At the r2SCAN+rVV10 level, InGe₂As (Pmn2₁) shows a net magnetic moment of 0.00 μB/atom.

At the r2SCAN+rVV10 level, Mo19S32 (R3m) (remark: the magnetic order is undecided) shows a net magnetic moment of 0.00 μB/atom.

According to HSE06, kesterite-type Cu₂ZnGeS₄ has a net magnetic moment of 0.00 μB/atom.

At the HSE06 level, LiScWMo₂O₈ (Cmc2₁) shows a net magnetic moment of 0.00 μB/atom.

At the r2SCAN level, ZnAlAsSe (P3m1) shows a net magnetic moment of 0.00 μB/atom.

At the r2SCAN level, Ti2BeB3 (P6/mmm) shows a net magnetic moment of 0.00 μB/atom.

At the r2SCAN level, CsHgCl₃ (Pnma) shows a net magnetic moment of 0.00 μB/atom.

According to r2SCAN+rVV10, PbLuMn₂Te₈ (P4mm) has a net magnetic moment of 0.00 μB/atom.

At the r2SCAN+rVV10 level, BaAu₂Ga₂ (I4/mmm) shows a net magnetic moment of 0.00 μB/atom.

According to r2SCAN, CuSbTe₂ (R3̄m) has a net magnetic moment of 0.00 μB/atom.

According to PBEsol, Li₄Rh (I4/m) has a net magnetic moment of 0.00 μB/atom.

According to r2SCAN, CdIn (Cmcm) has a net magnetic moment of 0.00 μB/atom.